Calculated properties

Q: What does HSE06-D3(BJ)//r2SCAN+rVV10 give for the reaction Cl* + H* → HCl(g) (recombinative desorption) at the two atoms of one dimer (Si-Cl and C-H) on Si(001)-(2×1) with no spectator adsorbates around the reaction site (2.36 nm² surface cell) (remark: r2SCAN+rVV10 missed its lab check on barriers)?
A: The E_act is 3.01 eV, the ΔE‡_rev (adsorbed products) is 0.08 eV and the energetic span of the reaction path, desorption included (largest rise from any state to a later one) is 3.19 eV.

Q: What does HSE06-D3(BJ)//r2SCAN+rVV10 give for the reaction O-H* + Ru(tmm)(CO)3 → O-Ru(CO)3(tmm·H)* (Ru(tmm)(CO)3 = tricarbonyl(trimethylenemethane)ruthenium) on a-HfO2 with an OH site density of 6.7 sites/nm² (1.19 nm² supercell) (remark: r2SCAN+rVV10 missed its lab check on barriers; one patch of a glass that a learned potential made)?
A: The activation barrier from the adsorbed state is 1.46 eV and the transition-state level, with the zero of energy at the separated reactants is 0.39 eV.

Q: What does HSE06-D3(BJ)//r2SCAN+rVV10 give for the etch step *Al + *OH + HF(g) → *Al-F + H2O(g) (HF turning OH into H2O) on hydroxylated α-Al2O3(0001), with 5.1 terminal OH and 5.1 bridging OH per nm² (1.37 nm² surface cell) (remark: not checked against measurements)?
A: The activation energy from the adsorbed state is 0.22 eV, the relative energy of the transition state, with the separated reactants as zero is -0.61 eV, the barrier for the reverse step, starting from the adsorbed products is 0.72 eV and the effective barrier including desorption, defined as the largest rise from any state to a later state is 0.83 eV.

Q: What does optB88-vdW//r2SCAN+rVV10 give for the reaction Hacac → C5H8O2* (in which the surface's Si-Si bond parts; Hacac = acetylacetone (enol)) on Si(100)-(2×1), with one H on each dimer atom (1.18 nm² cell) (remark: r2SCAN+rVV10 missed its lab check on barriers)?
A: The activation barrier from the adsorbed state is 1.43 eV and the transition-state level, with the zero of energy at the separated reactants is 0.91 eV.

Task: estimate the r2SCAN+rVV10 result for the reaction O-H* + MoCl5 → O-MoCl4* + HCl on TiN(111) with a full monolayer of O at the next-layer N lattice sites and 1/3 ML H bonded to O (0.93 nm² supercell) (remark: this method missed its lab check on barriers; includes a rearrangement of the surface; the saddle may be that of another motion).
Answer: activation barrier from the adsorbed state 0.96 eV

Q: What does optB88-vdW//r2SCAN+rVV10 give for the reaction O-H* + GeH4 → O-GeH3* + H2 on methylated amorphous SiO2 (a model of SiOCH), with 2.8 Si-CH3 and 1.4 OH per nm² (1.45 nm² cell) (remark: r2SCAN+rVV10 missed its lab check on barriers; one patch of a glass that a learned potential made; the slab may have a lower form)?
A: The activation barrier from the adsorbed state is 2.00 eV and the transition-state level, with the zero of energy at the separated reactants is 1.58 eV.

Task: estimate the HSE06-D3(BJ)//r2SCAN+rVV10 with a ωB97M-V cluster correction result for the etch step (*N)2(*NH)SiF + HF(g) → (*N)2SiF2···*NH2 (HF adding across the Si-N back bond (to *NH); biaxially strained by -2%) on β-Si3N4(0001) with surface group densities of 6.0 nm⁻² for NH2 and 6.0 nm⁻² for NH (1.44 nm² surface cell) (remark: r2SCAN+rVV10 missed its lab check on barriers; a lower path may exist).
Answer: activation energy from the adsorbed state 1.29 eV, transition-state energy minus the sum of the isolated reactant energies 0.84 eV and reverse barrier 0.58 eV

Q: What does HSE06-D3(BJ)//r2SCAN+rVV10 give for the reaction SiHCl3(g) → SiHCl2* + Cl* (dissociative adsorption) at two bonded surface atoms (bare Ge and bare Ge) on Si(110) surface with its remaining dangling bonds terminated by H (1.25 nm² surface cell) (remark: r2SCAN+rVV10 missed its lab check on barriers)?
A: The activation energy from the adsorbed state is 0.44 eV, the ΔE‡ measured from the infinitely separated reactants is -0.08 eV, the reverse barrier is 1.77 eV and the overall energy barrier (largest rise from any state to a later one) is 0.44 eV.

Q: What does RPBE//r2SCAN+rVV10 give for the reaction N (adatom) + Si (top layer) → N (top layer) + Si (adatom) (an adatom's exchange into the top layer) on clean Si(001)-2×1, strained by +1.5% in its plane (2.44 nm² cell) (remark: not checked against measurements; its electronic state is in doubt)?
A: The E_act is 1.09 eV and the reverse barrier height with respect to an intermediate is 0.73 eV.

Task: estimate the rev-vdW-DF2//r2SCAN+rVV10 result for the reaction O-H* + O-SiCl3* → (O)2SiCl2* + HCl (later ligand exchange; following O-H* + SiCl4 → O-SiCl3* + HCl; the grafted Si is bonded to one O of the surface) on amorphous InGaZnO4 surface bearing 6.9 OH groups per nm² (1.16 nm² surface cell) (remark: r2SCAN+rVV10 missed its lab check on barriers; may be largely strain; one patch of a glass that a learned potential made).
Answer: E_act 0.55 eV and ΔE‡_rev (adsorbed products) 0.79 eV

Task: estimate the PBE0-D3(BJ) on r2SCAN+rVV10 geometries result for the reaction Si-N + H2O → Si-OH + H-N of one molecule with one Si-N bond in amorphous Si4O5N2 network (via the lowest-energy TS located among the bonds studied) (remark: barely checked against measurements; a learned potential made the glass; probably about 0.2 eV too low, to judge by coupled cluster on molecules; the attacked bond doesn't fully break).
Answer: barrier to reaction from the molecule's energetically most favourable state beside the bond 0.61 eV

Q: What does HSE06-D3(BJ)//r2SCAN+rVV10 give for the ligand transfer O* + CCl4 → O-CCl3* + Cl*, which hands Cl to a top Zn atom (originally bonded to 3 O) on ZnO(10-10) (wurtzite, P6_3mc, bare surface) (1.34 nm² surface cell) (remark: not checked against measurements)?
A: The activation energy from the adsorbed state is 1.11 eV, the relative energy of the transition state, with the separated reactants as zero is 0.32 eV and the overall barrier (largest rise from any state to a later one) is 1.11 eV.

Task: estimate the RPBE//r2SCAN+rVV10 result for the reaction Ru(chd)(CO)3 → Ru(CO)3* + chd* (with further changes of bonds; Ru(chd)(CO)3 = tricarbonyl(1,3-cyclohexadiene)ruthenium) on bare TiSi2(001) in the C54 phase (1.57 nm² supercell) (remark: r2SCAN+rVV10 missed its lab check on barriers; a lower path may exist; includes a rearrangement of the surface; other bonds change too; the adsorbed molecule has a nearly broken bond; the slab has a lower form).
Answer: activation barrier from the adsorbed state 0.55 eV

Task: estimate the HSE06-D3(BJ)//r2SCAN+rVV10 result for the etch step (*Ge)(*GeH)2GeF + HF(g) + H2O(g) → (*Ge)(*GeH)GeF2 + *GeH2 + H2O(g) (HF breaking the Ge-Ge chain bond, with H2O as the proton's relay) on Ge(110), with one H on each top Ge atom (1.36 nm² cell) (remark: r2SCAN+rVV10 missed its lab check on barriers).
Answer: activation energy from the adsorbed state 2.55 eV, transition-state energy minus the sum of the isolated reactant energies 1.66 eV and ΔE‡_rev (adsorbed products → TS) 1.36 eV

Task: estimate the RPBE//r2SCAN+rVV10 result for the reaction Mo(CO)6 → Mo(CO)5* + CO* on Pt (111), bare (1.07 nm² supercell) (remark: r2SCAN+rVV10 missed its lab check on barriers; a lower, reacted state exists; its electronic state is in doubt).
Answer: activation barrier from the adsorbed state 0.08 eV

Task: estimate the RPBE//r2SCAN+rVV10 result for the reaction H* + H* → H2(g) (recombinative desorption) at the two atoms of one dimer (Si-H and Ge-H) on otherwise clean Si0.75Ge0.25(001)-2×1, strained to the lattice of Si (−1.0%) (2.36 nm² cell) (remark: r2SCAN+rVV10 missed its lab check on barriers; a higher saddle may lie on the way; one random arrangement of the alloy; other bonds change too; the surface rearranged as it relaxed).
Answer: E_act 1.81 eV and ΔE‡_rev (adsorbed products) 0.67 eV

Task: estimate the ωB97M-V//r2SCAN+rVV10 result for the reaction HfCl4 → HfCl3* + Cl* on a-TiO2 with an OH site density of 4.1 sites/nm² (1.46 nm² supercell) (remark: r2SCAN+rVV10 missed its lab check on barriers; one patch of a glass that a learned potential made).
Answer: activation barrier from the adsorbed state 0.67 eV and transition-state level, with the zero of energy at the separated reactants -1.54 eV

Q: What does rev-vdW-DF2//r2SCAN+rVV10 give for the reaction MoO2(acac)2 → MoO(acac)2* + O* (MoO2(acac)2 = bis(acetylacetonato)dioxomolybdenum) on W (110), bare (1.48 nm² supercell) (remark: r2SCAN+rVV10 missed its lab check on barriers; a higher saddle may lie on the way; other bonds change too; the adsorbed molecule has a nearly broken bond; the saddle may be that of another motion)?
A: The activation barrier from the adsorbed state is -0.18 eV.

Q: What does r2SCAN+rVV10 give for the reaction PH3(g) → PH2* + H* (dissociative adsorption; PH2 goes to the Si atom and H to the As atom) at the two atoms of one dimer (bare Si and bare As) on clean Si(001) 2×1 (2.36 nm² surface cell) (remark: this method missed its lab check on barriers; a higher saddle may lie on the way; the adsorbed state is at another site)?
A: The activation energy from the adsorbed state is 1.33 eV.

Task: estimate the RPBE//r2SCAN+rVV10 result for the ligand transfer F* + Hhfac → hfac* + HF, which hands hfac to the added Zr atom (originally bonded to 6 F) on β-ZrF4(100) with one ZrF4 adunit (1.54 nm² surface cell) (remark: r2SCAN+rVV10 missed its lab check on barriers; a lower path may exist; the saddle may be that of another motion).
Answer: activation energy from the adsorbed state 1.05 eV, relative energy of the transition state, with the separated reactants as zero 1.09 eV and barrier for the reverse step, starting from the adsorbed products 0.04 eV

Task: estimate the HSE06-D3(BJ)//r2SCAN+rVV10 result for the reaction PH3(g) → PH2* + H* (dissociative adsorption) at the two atoms of one dimer (bare Si and bare Si) on clean Si(001)-(2×1) with one P substituted at the closest like top-layer site that is not bonded to the reaction site (2.36 nm² surface cell) (remark: r2SCAN+rVV10 missed its lab check on barriers; the adsorbed state is at another site).
Answer: activation energy from the adsorbed state 0.82 eV

Task: estimate the RPBE//r2SCAN+rVV10 result for the etch step *Ga + *OH + HF(g) + H2O(g) → *Ga-F + H2O(g) + H2O(g) (HF turning OH into H2O, with H2O as the proton's relay) on GaN(10-10), with one OH on each top Ga and one H on each top N (0.99 nm² cell) (remark: not checked against measurements).
Answer: activation energy from the adsorbed state 0.43 eV, transition-state energy minus the sum of the isolated reactant energies -0.14 eV, ΔE‡_rev (adsorbed products → TS) 0.26 eV and overall reaction barrier, taken as the greatest climb from any state to a later one on the energy profile including desorption 0.43 eV

Q: What does rev-vdW-DF2//r2SCAN+rVV10 give for the reaction B2H6(g) → BH3* + BH3(g) (dissociative adsorption) at the two atoms of one dimer (bare Si and bare Si) on Si(001)-2×1 with H background coverage around the reaction site and one Ga atom just beneath that site (2.36 nm² surface cell) (remark: r2SCAN+rVV10 missed its lab check on barriers; a lower path may exist; no saddle was found)?
A: The activation energy from the adsorbed state is 1.37 eV and the energetic span of the reaction path, desorption included (largest rise from any state to a later one) is 1.37 eV.

Q: What does rev-vdW-DF2//r2SCAN+rVV10 give for the etch step HF(g) → F (on 1 Ru) + H (on 1 O) (HF splitting its H-F bond, starting over Ru and O) on Ru(0001), with a quarter layer of O in hcp hollows (2×2) (1.01 nm² surface cell) (remark: not checked against measurements)?
A: The activation energy from the adsorbed state is 0.22 eV, the relative energy of the transition state, with the separated reactants as zero is -0.17 eV and the reverse barrier is 0.14 eV.

Q: What does rev-vdW-DF2//r2SCAN+rVV10 give for the etch step *NbOCl2 + *Cl → NbOCl3(g) (the Nb is an adatom, and takes Cl from the terrace) on Nb(110) with 3.3 Cl/nm² on the terrace (1.23 nm² surface cell) (remark: not checked against measurements; the saddle may be that of another motion)?
A: The barrier height measured from the initial state of the reaction path is 0.59 eV, the barrier for the reverse step, starting from the adsorbed products is 0.18 eV and the effective barrier including desorption, defined as the largest rise from any state to a later state is 4.73 eV.

Task: estimate the r2SCAN+rVV10 result for the ligand transfer O* + Hhfac → O-H* + hfac*, which hands hfac to a top Cu atom (originally bonded to 3 O) on bare CuO(111) surface (1.39 nm² surface cell) (remark: not checked against measurements; a higher saddle may lie on the way; no saddle was found; r2SCAN+rVV10 distorts this crystal's cell; the barrier from the intact adsorbed state is unknown).
Answer: barrier height measured from the initial state of the reaction path 0.00 eV

Q: What does r2SCAN on r2SCAN+rVV10 geometries give for the reaction Al-O + NH3 → Al-NH2 + H-O of one molecule with one Al-O bond in amorphous HfAl2O5 network (at one 1.83 Å bond picked for a low transition state and for a low product, with the attacked Al bonded to 4 O, and the leaving O to 2 Al and 1 Hf at angles of 109° and 132° to the bond) (remark: barely checked against measurements; a learned potential made the glass; other bonds change too; probably about 0.2 eV too low, to judge by coupled cluster on molecules; the search is unsure in glasses with a metal; includes the molecule's move from another atom, where it may react more easily)?
A: The barrier to reaction from the molecule's energetically most favourable state beside the bond is 0.88 eV.

Task: estimate the RPBE//r2SCAN+rVV10 result for the reaction H* + H* → H2(g) (recombinative desorption) at two neighbouring top atoms (In-H and Ga-H) on H-covered GaN(0001) (H on three top atoms in four, 1.05 nm² cell) (remark: r2SCAN+rVV10 missed its lab check on barriers).
Answer: E_act 1.27 eV, ΔE‡_rev (adsorbed products) 0.20 eV and energetic span of the reaction path, desorption included (largest rise from any state to a later one) 1.27 eV

Q: What does optB88-vdW//r2SCAN+rVV10 give for the reaction C3H9Si* + H2 → C3H10Si + H* at a full inhibitor layer of (dimethylamino)trimethylsilane (bound by SiMe3(NMe2) + H* → SiC3H9* + C2H7N; 2.7 per nm²) on amorphous MoO3 with 4.1 × 10¹⁴ OH/cm² (model of Mo native oxide) (1.46 nm² supercell) (remark: r2SCAN+rVV10 missed its lab check on layers' densities and losses; one patch of a glass that a learned potential made)?
A: The activation barrier from the adsorbed state is 2.40 eV, the transition-state level, with the zero of energy at the separated reactants is 2.37 eV, the reaction energy to the adsorbed products, relative to the separated reactants is 1.07 eV, the ΔE_rxn (separated reactants → separated products) is 1.74 eV, the reaction energy from the separated reactants to the separated products, with the surface annealed is 1.29 eV and the desorption energy of the gaseous by-product is 0.67 eV.

Task: estimate the r2SCAN on r2SCAN+rVV10 geometries result for the reaction Zr-O + NH3 → Zr-NH2 + H-O of one molecule with one Zr-O bond in amorphous ZrO2 network (one scissile bond of 2.03 Å selected for a low-lying transition state, with 7 O around the target Zr and 3 Zr around the leaving O, whose other bonds are at 106° and 110° to it) (remark: barely checked against measurements; a learned potential made the glass; other bonds change too; probably about 0.2 eV too low, to judge by coupled cluster on molecules; the search is unsure in glasses with a metal; includes the molecule's move from another atom, where it may react more easily; the attacked bond doesn't fully break).
Answer: barrier to reaction from the molecule's energetically most favourable state beside the bond 0.58 eV

Task: estimate the r2SCAN on r2SCAN+rVV10 geometries result for the reaction Mg-O + HF → Mg-F + H-O of one molecule with one Mg-O bond in amorphous MgSiO3 (at one 3.05 Å bond picked as typical, with the attacked Mg bonded to 5 O, and the leaving O to 2 Si at angles of 77° and 149° to the bond) (remark: barely checked against measurements; a learned potential made the glass; other bonds change too; probably about 0.2 eV too low, to judge by coupled cluster on molecules; the search is unsure in glasses with a metal; the attacked bond doesn't fully break).
Answer: barrier to reaction from the molecule's energetically most favourable state beside the bond 1.09 eV

Q: What does r2SCAN+rVV10 give for the etch step F2(g) → F (on 1 Al) + F (on 1 N) (F2 breaking its F-F bond) on bare (10-10) surface of AlN (0.93 nm² surface cell) (remark: not checked against measurements; no saddle was found)?
A: The forward barrier from the starting geometry of the path is 0.00 eV.